formula  symmetry  functional  remark  enthalpy of formation [eV per atom]  lab value
CaSrBiAsO6  R3  DFT-PBEsol  -  -2.02  -
LiTlZrF6  P312  DFT-r2SCAN  -  -3.38  -
Ag3TiRh4  P4/mmm  PET-OMAD-S (machine-learned potential)  -  -0.03  -
CsNa2SbSeS3  Cm  DFT-PBEsol  -  -0.82  -
RbIrS2  R3m  r2SCAN+D3(BJ)-ATM  doubtful: it includes the strain energy of another functional's geometry  -0.92  -
ordered RbAu3Se1.5S0.5  Cm  PET-MAD-S 1.6 (machine-learned potential)  -  -0.50  -
MgCu2PbTe4  I-42m  r2SCAN+rVV10  -  -0.31  -
Ti2CO  I4_1/amd  DFT-r2SCAN  -  -1.97  -
PbCd4Te4Se  Imm2  DFT-PBEsol  -  -0.35  -
ScNb2B6  P6/mmm  DFT-r2SCAN  -  -0.90  -
Zr3SSe3Te2  P3m1  HSE06+D3(BJ)  -  -1.42  -
RhCu2Al4  Cmmm  DFT-r2SCAN  -  -0.53  -
RbWF6  R-3  DFT-PBEsol  doubtful: the cells may be in different spin or electronic states, so their differences needn't come from the stated change  -2.70  RbWF6 (phase not stated): formation enthalpy = -2236 kJ/mol (single crystal)
PbSn4S5  R-3m  DFT-HSE06  -  -0.39  -
VIr3  P6_3/mmc  DFT-HSE06  doubtful: it includes the strain energy of another functional's geometry  -0.61  -
Ir4RhAl5  P4/m  DFT-HSE06  doubtful: it includes the strain energy of another functional's geometry  -1.21  -
TaPt6Al  P4/mmm  r2SCAN+SOC  -  -0.74  -
Ba2AgO2F  R-3m  DFT-r2SCAN  -  -2.48  -
AsSeCl  P2_1/m  SevenNet-0+D3(BJ) (machine-learned potential)  doubtful: it relaxed to a cell whose proportions differ from the given one's by over 8%  -0.46  -
MgAl5  P1  MACE-MPA-0 (machine-learned potential)  doubtful  0.03  -
scandium orthotantalate (ScTaO4)  I4_1md  DFT-PBEsol  -  -3.24  -
CuNiSb  F-43m  MS1  -  -0.14  -
Rb3AuSeS  R3c  DFT-PBEsol  -  -0.94  -
Sc4SiSeS2  P2/m  optB88-vdW  doubtful: it includes the strain energy of another functional's geometry  -1.75  -
SrMg2In  F-43m  DFT-PBEsol  -  -0.21  -
RhNiP  P4/nmm  WC  doubtful: it includes the strain energy of another functional's geometry  -0.70  -
MoPt8  I4/mmm  PET-OMat-S (machine-learned potential)  -  -0.21  -
NaAlPb2O6  R3  r2SCAN+rVV10  -  -1.74  -
WNi2  Immm  DFT-HSE06  doubtful: it includes the strain energy of another functional's geometry  0.06  -
CdLaSn  P6_3/mmc  DFT-r2SCAN  -  -0.66  -
MgBe3S2Te2  R3m  PET-OMAD-S (machine-learned potential)  -  -0.63  -
Co7Cu  Fm-3m  PET-OMat-S (machine-learned potential)  -  0.07  -